DFT results

Formula	Space group	System	expt.	Method	Remark	Result
Sc2Se3	C2/m, No. 12	-	-	r2SCAN	-	shortest distance from Sc to another atom 2.686 Å
BaSr2CaSe4	P2/m, No. 10	[100] axis strained uniaxially by -2%	-	PET-OMAD-S+D3(BJ) (machine-learned potential)	-	volume 28.7 Å³/atom
Fr2CdH4	I4/mmm, No. 139	-	-	HSE06	doubtful: it includes the strain energy of another functional's geometry	formation energy -0.05 eV/atom
Rb2Li2TeSe	Imma, No. 74	[001] axis strained uniaxially by +2%	-	r2SCAN	-	lowest optical phonon at the zone centre (negative if imaginary) 55.28 cm⁻¹; mean electronic relative permittivity 3.918; long-wavelength refractive index (mean over directions) 1.979
Hf2ZrTaTi8	C2/m, No. 12	-	-	HSE06	-	density of states within about 0.4 eV of the Fermi level 0.762 states/eV per atom; energy of mixing from HfZrTi4 and HfTaTi4 in the Immm structure 5.473 meV/atom
ZnAl2O4	Imma, No. 74	-	ZnAl2O4 (Fd-3m): formation enthalpy = -2071 kJ/mol (298 K)	PBEsol	-	formation energy -2.57 eV/atom
SrCu2Ge2	I4/mmm, No. 139	-	-	HSE06	-	calculated band gap 0.00 eV
NaLi2KI4	I-42m, No. 121	-	-	PBEsol	-	static dielectric constant 4.7